With r²SCAN, we obtain for Zr5Ti (Amm2) a shear elastic modulus of 41.3 GPa, a Young's modulus of 108 GPa, a negative ratio of transverse to axial strain of 0.31, a mass density of 6.20 g/cc, a bulk modulus (K) of 97.0 GPa and a universal elastic anisotropy (A_U) of 0.14.

With r²SCAN, we obtain for YLiSe2 (No. 166) a shear elastic modulus of 26.8 GPa, a Young's modulus of 66.9 GPa, a negative ratio of transverse to axial strain of 0.25, a mass density of 4.54 g/cc, a bulk modulus (K) of 43.2 GPa and a universal elastic anisotropy (A_U) of 0.64.

With r²SCAN, we obtain for Sn2Ga2Y3 (No. 71) a shear elastic modulus of 46.7 GPa, a Young's modulus of 115 GPa, a negative ratio of transverse to axial strain of 0.24, a mass density of 6.15 g/cc, a bulk modulus (K) of 72.0 GPa and a universal elastic anisotropy (A_U) of 0.48.

Calculations on MgNi4Sn6 (I-42m) with r²SCAN yield a shear elastic modulus of 32.1 GPa, a Young's modulus of 86.3 GPa, a negative ratio of transverse to axial strain of 0.34, a mass density of 7.69 g/cc, a bulk modulus (K) of 92.4 GPa and a universal elastic anisotropy (A_U) of 0.37.